Calculations on BaInGe (Pnma) with GAM yield a volume of 32.4 Å³/atom.
With r²SCAN, we obtain for PbWF6 (P312) a volume of 17.0 Å³/atom.